formula	case	theory	remark	O 1s binding energy shift in the initial-state approximation, relative to the O mean in the pristine film [eV]	change in the atom's initial-state O 1s binding energy on introducing the defect [eV]
amorphous InGaZnO4 quenched at 270 K/ps	O atom (bonded to 1 In and 2 Ga; to 1 In, 2 Ga and 1 Zn without the defect; 2.92 Å from the defect) at interstitial H (charge -1; as H on metal; nearest metals Zn at 1.6 Å, Ga at 2.4 Å, Ga at 2.6 Å, Zn at 3.3 Å and Zn at 3.4 Å)	r²SCAN	not checked against measurements; a learned potential made the glass; usually not the lowest form at this charge; includes a lasting rearrangement of the glass; without the cell's charged background, about 0.2 eV higher per unit of positive charge; with the core hole its sign may differ	0.01	-0.40